compound; symmetry; method; remark; Mg2Sc2Ni–In2Sc2Ni mixing energy (I4/mmm endmembers as reference) [meV/atom]
MgInSc2Ni; Cmcm; r2SCAN+rVV10; doubtful: the cell and its end members may not have kept one structure; -84.67